At the r²SCAN+rVV10 level, CoSCl [Pmmn] shows a hole mass in the heaviest direction of 17.58 mₑ, a holes' distance to the next band at their edge of 0.31 eV, an electrons' least distance to the next band, among the states near their edge of 0.05 eV, a holes' least distance to the next band, among the states near their edge of 0.17 eV and a mean electron mass within the layers of 0.38 mₑ.
According to r2SCAN, BiSCl [Pnma] has a hole mass in the heaviest direction of 1.54 mₑ, a holes' distance to the next band at their edge of 0.33 eV, an electrons' least distance to the next band, among the states near their edge of 0.80 eV, a holes' least distance to the next band, among the states near their edge of 0.05 eV and a limited density-of-states mass of the electrons in r2SCAN of 0.36 mₑ.
At the r²SCAN+D3 level, BiI2Br [Pnma] (remark: or more) shows a hole mass in the heaviest direction of 50 mₑ.
According to r2SCAN, NiAs-type BaO [P63/mmc] has a hole mass in the heaviest direction of 1.83 mₑ, a holes' distance to the next band at their edge of 0.86 eV, an electrons' least distance to the next band, among the states near their edge of 1.81 eV, a holes' least distance to the next band, among the states near their edge of 0.42 eV, a distance from the electrons' edge to the other spin's of 0.00 eV and a distance from the holes' edge to the other spin's of 0.00 eV.